First-principles data

formula  symmetry  system  functional  result
ThKSe4  Pmmm  wavelength: 420, thickness: 10  r2SCAN+rVV10  b* color value (+ yellow, − blue) 5; metric chroma (C*) 5; flat-surface absorptance averaged over the solar spectrum 59 %; VLT of a 10 nm film 88 %; bandwidth of hyperbolic dispersion 2.78 eV
LiMgPd2Sb2  P-4m2  wavelength: 633, thickness: 10  DFT-PBE  b* color value (+ yellow, − blue) 25; metric chroma (C*) 46; flat-surface absorptance averaged over the solar spectrum 31 %; visible light transmittance of a film 10 nm thick 79 %; bandwidth of hyperbolic dispersion 0.00 eV; polarization-dependent reflectance difference (633 nm) 2 points
Ca3Al8B12  P4/mmm  wavelength: 555, thickness: 10  DFT-PBEsol  b* color value (+ yellow, − blue) 5; metric chroma (C*) 6; flat-surface absorptance averaged over the solar spectrum 33 %; visible light transmittance of a film 10 nm thick 18 %; bandwidth of hyperbolic dispersion 0.20 eV; polarization-dependent reflectance difference (555 nm) 4 points
TaHfB4  P6/mmm  wavelength: 633, thickness: 10  DFT-r2SCAN  b* color value (+ yellow, − blue) 12; metric chroma (C*) 12; flat-surface absorptance averaged over the solar spectrum 34 %; VLT of a 10 nm film 30 %; bandwidth of hyperbolic dispersion 0.00 eV
K2Pt2B  Fd-3m  wavelength: 633, thickness: 10  DFT-PBEsol  b* color value (+ yellow, − blue) 8; metric chroma (C*) 9; flat-surface absorptance averaged over the solar spectrum 44 %; visible light transmittance of a film 10 nm thick 49 %; bandwidth of hyperbolic dispersion 0.00 eV; polarization-dependent reflectance difference (633 nm) 0 points
Au4Sn5  R3m  wavelength: 633, thickness: 10  DFT-PBEsol  b* color value (+ yellow, − blue) 2; metric chroma (C*) 2; flat-surface absorptance averaged over the solar spectrum 19 %; visible light transmittance of a film 10 nm thick 18 %; bandwidth of hyperbolic dispersion 0.00 eV; polarization-dependent reflectance difference (633 nm) 1 points
PdNiSr4  Pmc21  wavelength: 633, thickness: 10  DFT-PBEsol  b* color value (+ yellow, − blue) 6; metric chroma (C*) 6; flat-surface absorptance averaged over the solar spectrum 43 %; visible light transmittance of a film 10 nm thick 44 %; bandwidth of hyperbolic dispersion 0.00 eV; polarization-dependent reflectance difference (633 nm) 8 points
SrAs  R-3m  wavelength: 633, thickness: 10  r2SCAN+rVV10  b* color value (+ yellow, − blue) 4; metric chroma (C*) 4; flat-surface absorptance averaged over the solar spectrum 66 %; visible light transmittance of a film 10 nm thick 68 %; bandwidth of hyperbolic dispersion 0.84 eV; polarization-dependent reflectance difference (633 nm) 60 points